Computed values

| compound | symmetry | method | remark | ΔE$_{f}$ [eV/atom] |
|---|---|---|---|---|
| intermetallic TiTa$_{2}$Ru | I4/mmm | GAM | - | -0.31 |
| VPb$_{2}$Cl$_{6}$ (vanadium lead chloride) | C2/m | rVV10 | - | -1.34 |
| HfTaGaC (hafnium tantalum gallium carbide) | P$\bar{3}$m1 | MACE-MPA-0 (machine-learned potential) | - | -0.65 |
| BaAu$_{2}$B$_{2}$ (barium gold boride) | I4/mmm | r2SCAN | - | 0.23 |
| Cd$_{6}$SeTe$_{5}$ | R3 | vdW-DF3-opt2 | - | -0.43 |
| V$_{2}$IrC (vanadium iridium carbide) | R3m | LDA | doubtful: it includes the strain energy of another functional's geometry | -0.56 |
| Ga$_{3}$ScN$_{3}$As | P3m1 | LDA | doubtful: it includes the strain energy of another functional's geometry | -0.85 |
| K$_{2}$H$_{2}$S | I4/mmm | PET-OMAD-S (machine-learned potential) | - | -0.65 |
| Sn2Ge3S2Se3 | R3m | BEEF-vdW | doubtful: it includes the strain energy of another functional's geometry | -0.32 |
| GaBNAs | P$\bar{6}$m2 | rev-vdW-DF2 | - | 0.12 |
| intermetallic PdNiAuIn | Pmmm | SevenNet-0 (machine-learned potential) | doubtful: it relaxed to a cell whose proportions differ from the given one's by over 8% | -0.23 |
| intermetallic Ti$_{3}$CoIr$_{2}$Al$_{6}$ | Cmmm | HSE06 | - | -0.67 |
| GaInB$_{3}$P$_{5}$ | Cm | r²SCAN+SOC | doubtful: it includes the strain energy of another functional's geometry | -0.20 |
| intermetallic TiNb$_{2}$Ru$_{3}$ | P4/mmm | PET-OMat-S (machine-learned potential) | - | -0.36 |
| GaIn$_{2}$AlTe$_{2}$SeS | Cm | rVV10 | - | -0.45 |
| PtIrGe$_{2}$ (platinum iridium germanide) | Pmc2$_{1}$ | r2SCAN | - | -0.46 |
| HfS$_{2}$ (hafnium sulfide) | Pbca | r2SCAN | - | -1.70 |
| Al$_{2}$Ga$_{2}$NP$_{3}$ | C2 | vdW-DF3-opt2 | - | -0.56 |
| HfZr$_{2}$VN$_{4}$ (hafnium zirconium vanadium nitride) | P2/m | HSE06 | - | -1.72 |
| Li$_{2}$TiF$_{6}$ (lithium titanium fluoride) | P$\bar{3}$1m | SCAN+rVV10 | doubtful: it includes the strain energy of another functional's geometry | -3.58 |
| SnZr$_{4}$C$_{2}$Sb | P$\bar{6}$m2 | LDA | doubtful: it includes the strain energy of another functional's geometry | -0.91 |
| In$_{4}$AlSb$_{5}$ (indium aluminum antimonide) | R3m | TM | - | -0.01 |
| SrGe$_{2}$Br$_{6}$ | C2/m | LDA | doubtful: it includes the strain energy of another functional's geometry | -1.35 |
| HgLaSbO | P4/nmm | LDA | doubtful: it includes the strain energy of another functional's geometry | -1.78 |